DFT results

According to r2SCAN+rVV10, the reaction O-H* + GeF4 → O-GeF3* + HF (first ligand exchange) on α-cristobalite SiO2(101) surface with 4.9 single silanol groups/nm² (1.63 nm² cell) (remark: the saddle covers only part of the step; charges from the smooth valence density) has a Bader charge of the reacting Ge atom at the transition state of 2.70 e and a Bader charge of the reacting F atom at the transition state of -0.74 e. According to LAK ΔSCF on r2SCAN geometries, an In atom (neighbours O at 2.05, 2.08, 2.11, 2.12 and 2.24 Å; nearest metal Ga at 3.15 Å) in a-In-Ga-O (cation ratio In:Ga = 3:1) (defect-free, quenched sample 7) (remark: not checked against measurements; a learned potential made the glass) has a core-level In 3d binding-energy shift (relative to its element's mean in the defect-free film) of -0.19 eV.